| crystal | space group | system | method | remark | result |
|---|---|---|---|---|---|
| (11-20)-oriented trigonal Al2 O6 W1 surface | P-31m | 4.8 Å film | r²SCAN | - | calculated minimum direct band gap 3.421 eV |
| monoclinic Ba1 Ge1 Se4 Sr1 | P2_1/m | Bi_{Ge} center, 1 in 4 | r²SCAN+rVV10 | doubtful: it includes the strain energy of another functional's geometry | substitution energy 1.81 eV |
| NbSi4C5 | P3m1 | neutral Li interstitial, 70-atom cell | LDA | - | average DOS within approximately ±0.4 eV of the Fermi level 0.212 states/eV per atom |
| (110)-oriented cubic Ca1 Na1 P1 surface | F-43m | 4.7 Å film | sX-LDA | - | calculated electronic band gap 1.35 eV |
| (10-10)-oriented hexagonal Cu1 Ni3 Y2 surface | P6_3/mmc | 8.8 Å film | r²SCAN | - | average DOS within approximately ±0.2 eV of the Fermi level 0.687 states/eV per atom |
| hexagonal Ca1 Ni2 Zn3 | P6/mmm | Fe_{Ni} center, 1 in 12 | r²SCAN | - | spin polarization near the Fermi level -2.84 %; total spin moment per cell 1.704 μB; highest spin moment of any atom 2.611 μB |
| blue gold (AuIn2) | - | - | WC | doubtful | average DOS within approximately ±0.4 eV of the Fermi level 0.315 states/eV per atom |
| Ta2RuFe3 | P63/mmc | - | LDA | doubtful: it includes the strain energy of another functional's geometry | formation energy per atom -0.18 eV atom⁻¹ |
| tetragonal Au4 Ba3 Pd4 | I-42m | neutral V_{Ba} center, 33-atom cell | PBEsol | - | average DOS within approximately ±0.4 eV of the Fermi level 0.512 states/eV per atom |
| monoclinic As4 Ga3 In3 Sb2 | Pm | neutral In_{Ga} center (site 2 of 3), 24-atom cell, from the pure elements | rev-vdW-DF2 | doubtful: it includes the strain energy of another functional's geometry | formation energy E_f 0.34 eV |
| (100)-oriented ThCr2Si2-type GdIr2Si2 surface | - | 4.0 Å film | SevenNet-0 (machine-learned potential) | not the ground state | specific surface energy 1.40 J/m2 |
| orthorhombic Al1 As1 In1 P1 | P222_1 | - | PET-OMAD-S (machine-learned potential) | - | Debye temperature derived from elastic moduli 311.5 K |
| (100)-oriented orthorhombic Ag4 Sc1 Y1 surface | Cmmm | 5.1 Å film | rev-vdW-DF2 | doubtful: it includes the strain energy of another functional's geometry | specific surface energy 1.16 J/m2 |
| Co5 Cr1 | - | (100)-oriented film, about 7 Å thick ({110} on the underlying cubic axes), with Fe for the outermost Co | PBEsol | doubtful | net magnetization 1.17 μB per atom |
| A15 Mo3Pt | Pm-3n | As_{Pt} center, 25% As | r²SCAN | - | lattice constant a 4.973 Å; average distance from the dopant site to its 12 nearest neighbors 2.759 Å; relative variation of the volume per atom -0.740 % |
| (10-10)-oriented trigonal Br1 Cl2 Cs3 surface | P-3m1 | 8.6 Å film | r²SCAN | - | specific surface energy 0.29 J/m2 |